Within DFT-r2SCAN, Sr2Co2Ge2C [C2/m] is found to have an EFG tensor eigenvalue Vzz for C of -3.57 ×10²¹ V/m² and a C quadrupolar asymmetry parameter ηQ of 0.12.
Within r²SCAN+rVV10, Al2Ba3Te6 [C2/c, no. 15] is found to have a volume per atom of 36.9 Å³ per atom.
Within DFT-r2SCAN, Cu5Au6Sb [P2/m] is found to have an interband imaginary permittivity ε″ at 0.5 eV of 146, an interband imaginary permittivity ε″ at 0.75 eV of 79, an interband imaginary permittivity ε″ at 1 eV of 46, an interband imaginary permittivity ε″ at 1.25 eV of 28, an interband imaginary permittivity ε″ at 1.5 eV of 17 and an interband imaginary permittivity ε″ at 2 eV of 12.
Within DFT-r2SCAN, ReTl3ClF6 [P4/mbm, no. 127] is found to have a Cl 3p PDOS per atom integrated over occupied states of 5.4, a mean energy of the filled chlorine 3p states measured from the valence band edge of -2.92 eV, a F 2p PDOS per atom integrated over occupied states of 5.6 and a mean energy of the filled fluorine 2p states measured from the valence band edge of -5.05 eV.
ZnAg3Ca3 [C2/m, no. 12] was studied in DFT-r2SCAN, where its avg. Bader charge (Ca) equals 1.36 e, its avg. Bader charge (Ag) equals -1.23 e and its avg. Bader charge (Zn) equals -0.38 e.
Within DFT-r2SCAN, Cr2V2C3 [C2/m, no. 12] is found to have a ρλ along the worst axis of 21.8 ×10⁻¹⁶ Ω m².
HgCaSrAs2 [Cmc21, no. 36] was studied in r²SCAN+rVV10, where its EFG tensor eigenvalue Vzz for Sr equals 3.16 ×10²¹ V/m², its Sr quadrupolar asymmetry parameter ηQ equals 0.01, its magnitude of e²qQ/h at the Sr site equals 23.3 MHz, its highest NQR transition frequency for Sr equals 3.88 MHz, its EFG tensor eigenvalue Vzz for Ca equals 1.15 ×10²¹ V/m² and its Ca quadrupolar asymmetry parameter ηQ equals 0.14.
Within GW (G₀W₀@r²SCAN), pyrite-type platinum pernitride is found to have a calculated direct band gap of 2.57 eV, a quasiparticle weight at the valence band maximum of 0.78, a spectral weight of the quasiparticle peak at the CBM of 0.77, a calculated band-gap energy (incl. SOC) of 2.19 eV and a calculated smallest direct gap including spin–orbit coupling (SOC) of 2.56 eV.
InRhSc [Pnma, no. 62] was studied in DFT-r2SCAN, where its In 5p PDOS per atom integrated over occupied states equals 2.3 and its normalized first moment of the occupied In 5p projected density of states about EF equals -3.03 eV.
CuRb2Br5 [I4mm, no. 107] was studied in r²SCAN+rVV10, where its electron effective mass m* equals 2.30 m₀.
Within DFT-r2SCAN, AlPt2Sr2Li [Ibam, no. 72] is found to have an unscreened Drude ħω_p of 2.70 eV, a minimum Drude plasma frequency over polarization directions of 1.82 eV, a localised surface plasmon Q factor (−ε1/ε2) for 633 nm light of 0.51, a solar absorptance at zero transmittance of 42 %, a visible light transmittance of a 10 nm film of 38 % and a width of the energy range where the principal components of Re ε differ in sign of 0.00 eV.
Within r²SCAN+rVV10, NaPu5Cl12 [C2/m] is found to have a minimum plutonium–chlorine bond distance d_min of 2.88 Å and a minimum sodium–chlorine bond distance d_min of 2.91 Å.
Within DFT-r2SCAN, PaRb2Si3O9 [P63/m, no. 176] is found to have a magnetic moment of 0.00 Bohr magnetons per atom.
CoAsTe [Pmn21, no. 31] was studied in DFT-r2SCAN, where its elastic stiffness C11 equals 206 GPa, its elastic stiffness C12 equals 88.9 GPa, its elastic stiffness C13 equals 35.4 GPa, its elastic stiffness C22 equals 193 GPa, its elastic stiffness C23 equals 53.8 GPa and its elastic stiffness C33 equals 271 GPa.
Within DFT-r2SCAN, ZnIn5 [C2/m] is found to have a formation energy of 0.06 eV atom⁻¹.
Within r²SCAN+U, Mn3Ni3Te2O16 [Cm, no. 8] is found to have an abs(m_spin) on Mn (SOC) of 2.61 μ_B and a total spin moment (SOC included) of 9.00 μB per formula unit.